formula; case; theory; remark; result
unsupported (100) slab of rutile TiO₂ (space group P42/mnm) containing 6 cation layers; 2×2 supercell of 54 Å², on each face 1 O sites each replaced by 2 Cl; r²SCAN+rVV10; not checked against measurements; "mean cation Bader charge in cation layer 1 (counted from the surface, mean of both faces) 2.25 e; mean cation Bader charge in cation layer 2 (counted from the surface, mean of both faces) 2.34 e; mean cation Bader charge in cation layer 3 (counted from the surface, mean of both faces) 2.35 e"
a free-standing (110) film of 8 cation layers cut from cubic (fluorite, Fm-3m) CeO2; at +2% biaxial strain, bare; r²SCAN+rVV10; not checked against measurements; "mean cation Bader charge in cation layer 1 (counted from the surface, mean of both faces) 2.31 e; mean cation Bader charge in cation layer 2 (counted from the surface, mean of both faces) 2.38 e; mean cation Bader charge in cation layer 3 (counted from the surface, mean of both faces) 2.39 e; mean cation Bader charge in cation layer 4 (counted from the surface, mean of both faces) 2.39 e"
free-standing wz-ZnO(0001) (bulk space group P6_3mc, thickness of 6 cation layers); 2×2 supercell, 1 Cl⁻ adsorbed on the positive surface and as many H⁺ on the negative surface per 36 Å² cell; r²SCAN+rVV10; not checked against measurements; "mean cation Bader charge in cation layer 1 (counted from the polarization's positive face) 1.24 e; mean cation Bader charge in cation layer 2 (counted from the polarization's positive face) 1.26 e; mean cation Bader charge in cation layer 3 (counted from the polarization's positive face) 1.27 e; mean cation Bader charge in cation layer 4 (counted from the polarization's positive face) 1.27 e; mean cation Bader charge in cation layer 5 (counted from the polarization's positive face) 1.27 e; mean cation Bader charge in cation layer 6 (counted from the polarization's positive face) 1.29 e"
a free-standing (101) film of 8 cation layers cut from polar orthorhombic (Pca21) ZrO2; polar axis c, with 3 × (O replaced by NH) on each face per 37 Å² cell; r²SCAN+rVV10; "not checked against measurements; it may have no barrier to the lower form; only metastable"; "mean cation Bader charge in cation layer 1 (counted from the polarization's positive face) 2.50 e; mean cation Bader charge in cation layer 2 (counted from the polarization's positive face) 2.60 e; mean cation Bader charge in cation layer 3 (counted from the polarization's positive face) 2.66 e; mean cation Bader charge in cation layer 4 (counted from the polarization's positive face) 2.68 e; mean cation Bader charge in cation layer 5 (counted from the polarization's positive face) 2.68 e; mean cation Bader charge in cation layer 6 (counted from the polarization's positive face) 2.68 e"